NaClO3 in P213; MACE-MPA-0 (a learned potential that was trained on PBE), at its own relaxed structure and not DFT's; formation energy: -0.6 eV/atom; vs lab value: formation enthalpy = -365.8 kJ/mol (cubic)
ZrSeS in P3m1; DFT-PBEsol; formation energy: -1.5 eV/atom
tetragonal Na3MoO4Cl in P4/nmm; rVV10; formation energy: -2.2 eV/atom
kalininite (ZnCr2S4); optB88-vdW; formation energy: -0.9 eV/atom
AlB2-type LuB2; r²SCAN+D4; formation energy: -0.8 eV/atom
beta-K2SO4; HSEsol; formation energy: -2.0 eV/atom; vs lab value: formation enthalpy = -342.66 kcal/mol (II, 298 K)
cubic CaTiO3 in Pm-3m; HSEsol; formation energy: -3.3 eV/atom; vs lab value: CaTiO3 (Pnma): formation enthalpy = -1660.6 kJ/mol (298 K)
orthorhombic LaScO3 in Pnma; DFT-PBEsol; formation energy: -3.6 eV/atom
rocksalt YSb; r²SCAN, corrected for spin-orbit coupling; formation energy: -1.4 eV/atom; vs lab value: formation enthalpy = -50 kcal/mol, or -1.08 eV/atom (NaCl type)
monoclinic Na2CdGe2S6 in Cc; DFT-r2SCAN; formation energy: -0.8 eV/atom
cubic Cr3Ir in Pm-3n; r²SCAN+D4; formation energy: 0.0 eV/atom
fangite (Tl3AsS4); r²SCAN+D3 (remark: D3 may have made this false); formation energy: -0.4 eV/atom